Simulation summary

compound & system & theory & remark & thermochemical threshold energy at 0 K [eV] \\
\hline
gas-phase ion-pair formation e⁻ + W(CO)4(PMe3) → W(CO)3(PMe3)⁻ + CO⁺ + e⁻ & - & r²SCAN-D4//ωB97X-D3(BJ) & not checked against measurements & 14.56 \\
gas-phase ion-pair formation e⁻ + Co(CO)(NO)(PMe3) → Co(CO)(PMe3)⁺ + NO⁻ + e⁻ & - & PBE0-D3(BJ)//ωB97X-D3(BJ) & not checked against measurements & 7.27 \\
the gas-phase ion-pair formation e⁻ + NiMe2(cod) → NiMe(cod)⁺ + CH3⁻ + e⁻ & cod: 1,5-cyclooctadiene & B2GP-PLYP-D3(BJ)//ωB97X-D3(BJ) & not checked against measurements; a ground state's spin is unsure & 8.35 \\
gas-phase dissociative ionization e⁻ + La(NH2)(OEt)2 → La(NH2)(OEt) + OEt⁺ (rearranged) + 2 e⁻ & - & r²SCAN-D4//ωB97X-D3(BJ) & not checked against measurements & 10.86 \\